[r2SCAN] zinc-blende AlAs (space group F-43m), Si on Al's site next to interstitial H, charge 0, C3v symmetry, atom: the defect's Si, with 1 H and 4 As as neighbours: single-atom (Einstein) wavenumber (stiffest axis, with all other atoms held) = 372 cm-1, single-atom (Einstein) wavenumber (middle axis, with all other atoms held) = 372 cm-1, single-atom (Einstein) wavenumber (softest axis, with all other atoms held) = 348 cm-1
[PBEsol at r2SCAN's lattice] monoclinic hafnium dioxide (space group P2_1/c), substitutional Ba on the Hf site neighboring substitutional S on the O site, charge +2, at a 3-fold site of O, C1 symmetry, atom: the defect's S, with 2 O, 3 Hf and 1 Ba as neighbours: single-atom (Einstein) wavenumber (stiffest axis, with all other atoms held) = 524 cm-1
[r2SCAN] fluorite calcium fluoride, substitutional O on the F site neighboring a F interstitial, charge -1, C3v symmetry, atom: the defect's F, with 1 O, 4 Ca and 7 F as neighbours: single-atom (Einstein) wavenumber (stiffest axis, with all other atoms held) = 292 cm-1, single-atom (Einstein) wavenumber (middle axis, with all other atoms held) = 291 cm-1, single-atom (Einstein) wavenumber (softest axis, with all other atoms held) = 288 cm-1
[r2SCAN] zinc-blende ZnS (space group F-43m), vacancy of S next to interstitial H, charge +1, C2v symmetry, atom: the defect's H, with 2 Zn as neighbours: single-atom (Einstein) wavenumber (stiffest axis, with all other atoms held) = 1150 cm-1, single-atom (Einstein) wavenumber (middle axis, with all other atoms held) = 789 cm-1, single-atom (Einstein) wavenumber (softest axis, with all other atoms held) = 621 cm-1
[HSE06 at r2SCAN's lattice] 4H-SiC (space group P63mc), Cl on C's site, 4H polytype, charge +2, Cs symmetry, atom: the defect's Cl, with 4 Si as neighbours: single-atom (Einstein) wavenumber (stiffest axis, with all other atoms held) = 296 cm-1
[RPBE at r2SCAN's lattice] monoclinic gallia, substitutional Be on the Ga site, charge -1, at a 4-fold site of Ga, Cs symmetry, atom: the defect's Be, with 4 O as neighbours: single-atom (Einstein) wavenumber (stiffest axis, with all other atoms held) = 694 cm-1
[r2SCAN] diamond cubic silicon, S on a lattice site neighboring a C interstitial defect, charge +1, Cs symmetry, atom: the defect's S, with 1 C and 2 Si as neighbours: single-atom (Einstein) wavenumber (stiffest axis, with all other atoms held) = 450 cm-1, single-atom (Einstein) wavenumber (middle axis, with all other atoms held) = 319 cm-1, single-atom (Einstein) wavenumber (softest axis, with all other atoms held) = 185 cm-1
[RPBE at r2SCAN's lattice] w-aluminum nitride, substitutional C on the N site neighboring a N vacancy, charge 0, Cs symmetry, atom: the defect's C, with 4 Al as neighbours: single-atom (Einstein) wavenumber (stiffest axis, with all other atoms held) = 795 cm-1
[r2SCAN] cubic yttrium(III) oxide, O vacancy neighboring a H interstitial defect, charge +1, C1 symmetry, atom: the defect's H, with 4 Y and 4 O as neighbours (remark: the H fills the vacancy): single-atom (Einstein) wavenumber (stiffest axis, with all other atoms held) = 1085 cm-1, single-atom (Einstein) wavenumber (middle axis, with all other atoms held) = 854 cm-1, single-atom (Einstein) wavenumber (softest axis, with all other atoms held) = 838 cm-1
[r2SCAN] wurtzite zinc(II) oxide (space group P6_3mc), substitutional Li on the Zn site neighboring substitutional Si on the Zn site, charge +1, Cs symmetry, atom: the defect's Si, with 4 O as neighbours (remark: further local modes may be missing): single-atom (Einstein) wavenumber (stiffest axis, with all other atoms held) = 638 cm-1, single-atom (Einstein) wavenumber (middle axis, with all other atoms held) = 608 cm-1, single-atom (Einstein) wavenumber (softest axis, with all other atoms held) = 607 cm-1
[r2SCAN] C (space group Fd-3m), interstitial C next to interstitial C, charge 0, C1 symmetry, atom: the defect's C with the longer distance to its nearest C, with 4 C as neighbours (remark: the defect has a further local mode, which wasn't calculated): single-atom (Einstein) wavenumber (stiffest axis, with all other atoms held) = 1354 cm-1, single-atom (Einstein) wavenumber (middle axis, with all other atoms held) = 1095 cm-1, single-atom (Einstein) wavenumber (softest axis, with all other atoms held) = 770 cm-1
[PBEsol at r2SCAN's lattice] wurtzite gallium(III) nitride (space group P6_3mc), substitutional F on the N site neighboring substitutional Ge on the Ga site, charge +1, Cs symmetry, atom: the defect's F, with 3 Ga as neighbours: single-atom (Einstein) wavenumber (stiffest axis, with all other atoms held) = 320 cm-1
[r2SCAN] 2H-tungsten diselenide, substitutional Cl on the Se site neighboring substitutional Cl on the Se site, 2H polytype, at the measured lattice, charge 0, D3h symmetry, atom: the other of the defect's two Cl, with 3 W as neighbours (remark: the structure may be metastable in r2SCAN): single-atom (Einstein) wavenumber (stiffest axis, with all other atoms held) = 241 cm-1, single-atom (Einstein) wavenumber (middle axis, with all other atoms held) = 208 cm-1, single-atom (Einstein) wavenumber (softest axis, with all other atoms held) = 207 cm-1
[RPBE at r2SCAN's lattice] theta-Al2O3 (space group C2/m), Hf on Al's site next to Si on Al's site, charge -2, Cs symmetry, atom: the defect's Si, with 4 O as neighbours: single-atom (Einstein) wavenumber (stiffest axis, with all other atoms held) = 518 cm-1
[r2SCAN] boron nitride (BN) (space group F-43m), substitutional C on the N site, charge +1, C3v symmetry, atom: the defect's C, with 3 B as neighbours (remark: the structure may be metastable in r2SCAN): single-atom (Einstein) wavenumber (stiffest axis, with all other atoms held) = 974 cm-1, single-atom (Einstein) wavenumber (middle axis, with all other atoms held) = 939 cm-1, single-atom (Einstein) wavenumber (softest axis, with all other atoms held) = 610 cm-1
[r2SCAN] zircon-type hafnium orthosilicate, substitutional Al on the Si site neighboring Si on the Hf site, charge -2, C1 symmetry, atom: the defect's Al, with 4 O as neighbours: single-atom (Einstein) wavenumber (stiffest axis, with all other atoms held) = 668 cm-1, single-atom (Einstein) wavenumber (middle axis, with all other atoms held) = 519 cm-1, single-atom (Einstein) wavenumber (softest axis, with all other atoms held) = 486 cm-1